Calculated properties

Crystal, Case, Method, Remark, Result
"In-Ga-Zn oxide (amorphous, 2:1:1 metal atomic ratio)", "O atom (of a hydroxyl; neighbours Zn at 2.00 Å (which has 4 O), In at 2.26 Å (5 O), In at 2.40 Å (5 O); H at 0.983 Å; 0.98 Å from the defect) at interstitial H (charge +1; as a hydroxyl; nearest metals Zn at 2.6 Å, In at 2.7 Å, In at 3.0 Å, In at 3.0 Å and In at 3.0 Å)", HSE06 on r2SCAN geometries, such values missed their lab check; a learned potential made the glass; includes a lasting rearrangement of the glass, quadrupole coupling C_Q of ¹⁷O -5.39 MHz; field-gradient asymmetry η 0.20
"In-Ga-Zn oxide (amorphous, 5:1:3 metal atomic ratio)", "O atom (bonded to 2 In, 1 Ga and 1 Zn at 2.01 to 2.15 Å), melt-quench model no. 6, without defects", HSE06 on r2SCAN geometries, such values missed their lab check; a learned potential made the glass, quadrupole coupling C_Q of ¹⁷O 2.23 MHz
a-GaZnO (Ga:Zn = 2:1), "O atom (bonded to 1 Ga and 2 Zn at 1.80 to 1.96 Å), melt-quench model no. 5, without defects", DFT-r2SCAN, such values missed their lab check; a learned potential made the glass, quadrupole coupling C_Q of ¹⁷O 4.86 MHz; field-gradient asymmetry η 0.22
a-GaZnO (Ga:Zn = 1:2), "O atom (bonded to 1 Ga and 2 Zn; 3.89 Å from the defect) at interstitial H (charge -1; as a hydroxyl; nearest metals Zn at 2.5 Å, Ga at 2.5 Å, Zn at 2.6 Å, Ga at 2.7 Å and Zn at 2.8 Å)", HSE06 on r2SCAN geometries, "such values missed their lab check; a learned potential made the glass; it may ionize in a larger cell; metals trap two of the electrons, and in HSE06 such forms are almost never as stable as charge +1", quadrupole coupling C_Q of ¹⁷O 5.86 MHz
a-InZnO (In:Zn = 2:1), "O atom (bonded to 4 In; 3.62 Å from the defect) at an O vacancy holding one H (charge +1; as H on metal; the missing O was bonded to 2 In and 1 Zn; nearest metals Zn at 1.8 Å, In at 2.1 Å, In at 2.6 Å, In at 3.7 Å and Zn at 3.8 Å)", DFT-r2SCAN, such values missed their lab check; a learned potential made the glass; includes a lasting rearrangement of the glass, quadrupole coupling C_Q of ¹⁷O -1.52 MHz; field-gradient asymmetry η 0.53
a-InZnO (In:Zn = 5:1), "O atom (bonded to 3 In and 1 Zn; to 3 In without the defect; 3.05 Å from the defect) at an O vacancy (charge 0; the missing O was bonded to 4 In; nearest metals In at 1.9 Å, In at 2.3 Å, In at 2.5 Å, In at 2.7 Å and Zn at 3.1 Å)", LAK on r2SCAN geometries, such values missed their lab check; a learned potential made the glass; it may ionize in a larger cell, quadrupole coupling C_Q of ¹⁷O -2.82 MHz
a-InGaO (In:Ga = 2:1), "O atom (bonded to 2 In and 1 Ga; 3.47 Å from the defect) at interstitial H (charge -1; as a hydroxyl; nearest metals In at 2.8 Å, In at 2.9 Å, Ga at 2.9 Å, In at 3.0 Å and In at 3.1 Å)", DFT-r2SCAN, "such values missed their lab check; a learned potential made the glass; metals trap two of the electrons, and in HSE06 such forms are almost never as stable as charge +1; includes a lasting rearrangement of the glass", quadrupole coupling C_Q of ¹⁷O 2.93 MHz; field-gradient asymmetry η 0.53
"In-Ga-Zn oxide (amorphous, 1:3:6 metal atomic ratio)", "O atom (bonded to 1 Ga and 3 Zn at 1.88 to 2.00 Å), melt-quench model no. 5, without defects", DFT-r2SCAN, such values missed their lab check; a learned potential made the glass, quadrupole coupling C_Q of ¹⁷O -2.92 MHz; field-gradient asymmetry η 0.37
"In-Ga-Zn oxide (amorphous, 1:4:1 metal atomic ratio)", "O atom (bonded to 3 Ga at 1.86 to 2.07 Å), melt-quench model no. 4, without defects", HSE06 on r2SCAN geometries, such values missed their lab check; a learned potential made the glass, quadrupole coupling C_Q of ¹⁷O 5.84 MHz
amorphous In-Ga-Zn oxide (In:Ga:Zn = 1:2:1), "O atom (bonded to 1 In and 3 Ga; to 2 Ga without the defect; 2.67 Å from the defect) at interstitial H (charge -1; as H on metal; nearest metals Ga at 1.6 Å, Ga at 2.7 Å, Ga at 2.9 Å, Zn at 3.2 Å and Zn at 3.4 Å)", LAK on r2SCAN geometries, such values missed their lab check; a learned potential made the glass; usually not the lowest form at this charge, quadrupole coupling C_Q of ¹⁷O 3.99 MHz
a-In₂O₃, "O atom (bonded to 3 In; 3.23 Å from the defect) at an O vacancy (charge 0; the missing O was bonded to 3 In; nearest metals In at 1.9 Å, In at 2.0 Å, In at 2.3 Å, In at 2.5 Å and In at 3.4 Å)", HSE06 on r2SCAN geometries, such values missed their lab check; a learned potential made the glass; it may ionize in a larger cell; includes a lasting rearrangement of the glass, quadrupole coupling C_Q of ¹⁷O 4.33 MHz
a-GaZnO (Ga:Zn = 1:1), "O atom (neighbours Ga at 1.85 Å (which has 4 O), Ga at 1.94 Å (4 O), Ga at 2.00 Å (5 O), Zn at 2.13 Å (4 O); 3.28 Å from the defect) at an O vacancy (charge +2; the missing O was bonded to 2 Ga and 1 Zn; nearest metals Ga at 2.7 Å, Ga at 3.2 Å, Ga at 3.3 Å, Zn at 3.4 Å and Ga at 3.5 Å)", HSE06 on r2SCAN geometries, "such values missed their lab check; a learned potential made the glass; includes a lasting rearrangement of the glass; the sign means little, as η is near 1", quadrupole coupling C_Q of ¹⁷O 2.16 MHz; field-gradient asymmetry η 0.90